DFT results

We ran r²SCAN on the Ag-Ga-Al compound AgGaAl<sub>2</sub> [C2/c, #15] and found that its electric field gradient V<sub>zz</sub> at Ag is -4.43 ×10²¹ V/m², its electric field gradient asymmetry η at the silver nucleus is 0.04, its electric field gradient V<sub>zz</sub> at Ga is -6.06 ×10²¹ V/m², its electric field gradient asymmetry η at the gallium nucleus is 0.11, its magnitude of the Ga quadrupole coupling constant is 25.1 MHz and its highest ν<sub>NQR</sub>(Ga) is 12.6 MHz.

We ran r²SCAN on Zr<sub>4</sub>Pd<sub>2</sub>N (zirconium palladium nitride) [Fd-3m, #227] and found that its bulk elastic modulus is 164 GPa.

When AgTeO4 [P2/m] is calculated with r²SCAN+rVV10 shifted to the HSE06 gap, the real part of the refractive index for E ∥ b at 589 nm is 1.70, the principal refractive index at 589 nm (48° from a) is 1.24 and the RI at 589 nm (38° from the c axis) is 2.06.

When AcZn2AlSi [Imm2] is calculated with r²SCAN, the DOS at the Fermi level is 0.24 per eV per atom.

We ran r²SCAN shifted to the HSE06 gap on K<sub>3</sub>FeO<sub>2</sub> (potassium iron oxide) [P4<sub>1</sub>2<sub>1</sub>2, #92] and found that its long-wavelength refractive index is 1.90, its electronic contribution to the dielectric constant is 3.60, its refractive index at a wavelength of 589 nm is 2.06, its Δn(λ → ∞) is 0.029, its birefringence Δn at 589 nm is 0.057 and its E<sub>onset</sub> (direct absorption, α = 1/μm) is 2.66 eV.

When the Mo-Mn-Ru compound Mo<sub>3</sub>Mn<sub>8</sub>Ru [P3m1, #156] is calculated with r²SCAN, the ⟨q<sub>Bader</sub>⟩(Mo) is 0.22 e, the ⟨q<sub>Bader</sub>⟩(Mn) is 0.01 e and the ⟨q<sub>Bader</sub>⟩(Ru) is -0.70 e.

When CaRh<sub>3</sub>ZnSi (calcium rhodium zinc silicide) [P-6m2, #187] is calculated with r²SCAN, the enthalpy of formation is -0.69 eV atom⁻¹.

We ran r²SCAN on GdAuSe<sub>2</sub> (gadolinium gold selenide) [P-42<sub>1</sub>m, #113] and found that its electron effective mass is 0.25 m0.

We ran r²SCAN on Ba<sub>2</sub>SrCrN<sub>4</sub> (barium strontium chromium nitride) [Pmmn, #59] and found that its magnitude of the Sr quadrupole coupling constant is 77.6 MHz, its highest ν<sub>NQR</sub>(Sr) is 12.9 MHz, its electric field gradient V<sub>zz</sub> at Cr is -3.18 ×10²¹ V/m², its electric field gradient asymmetry η at the chromium nucleus is 0.37, its magnitude of the Cr quadrupole coupling constant is 11.5 MHz and its highest ν<sub>NQR</sub>(Cr) is 5.89 MHz.

We ran r²SCAN on La<sub>2</sub>NiPt<sub>3</sub>Ge<sub>4</sub> (lanthanum nickel platinum germanide) [P-4m2, #115] and found that its D(E<sub>F</sub>) with spin-orbit interaction is 0.57 per eV per atom.

We ran r²SCAN on LaRh<sub>6</sub>Sn<sub>3</sub>Si (lanthanum rhodium tin silicide) [P-6m2, #187] and found that its shortest Rh–Si bond length is 2.42 Å, its shortest Rh–Sn bond length is 2.64 Å and its shortest La–Sn bond length is 3.23 Å.

When CuV<sub>3</sub>(PO<sub>4</sub>)<sub>6</sub> [R3, #146] is calculated with r²SCAN, the hole effective mass along the c axis is 7.6 m0.